Calculated properties

Formula; Symmetry; Case; Method; Result
Ti3TlC; Pm-3m; -; DFT (PBEsol); density of states within about 0.4 eV of the Fermi level 0.769 states/eV per atom
tantalum tungsten carbide TaWC2; Pmm2, orthorhombic; -; DFT-LDA; density of states within about 0.4 eV of the Fermi level 0.546 states/eV per atom
intermetallic CoCuAl2; P4/mmm, tetragonal; neutral Al_Cu, 32-atom cell; DFT-LDA; "density of states within about 0.4 eV of the Fermi level 0.449 states/eV per atom; net spin moment of the cell 0.009 μB; largest spin moment on one atom 0.001 μB"
titanium niobium tantalum carbide TiNb2TaC4; P2/m, monoclinic; neutral Nb_Ti, 32-atom cell; r2SCAN+rVV10; density of states within about 0.4 eV of the Fermi level 0.324 states/eV per atom
Sn3C2Ge; P3m1; B substituting for C (site 1 of 4), 25% B; LDA (VWN); density of states within about 0.4 eV of the Fermi level 0.180 states/eV per atom
intermetallic Ti2Mo5; Fmmm, orthorhombic; Ta_Mo (next to 6 Mo and 2 Ti), 10% Ta; r2SCAN meta-GGA; density of states within about 0.4 eV of the Fermi level 0.835 states/eV per atom
Pb2TiRuO6; I4/m; -; PBEsol+U; "density of states within about 0.4 eV of the Fermi level 0.325 states/eV per atom; spin polarisation near the Fermi level -40.71 %; largest spin moment on one atom 1.013 μB"
mercury thallium carbide HgTl2C2; P-3m1, trigonal; -; DFT-LDA; density of states within about 0.4 eV of the Fermi level 0.476 states/eV per atom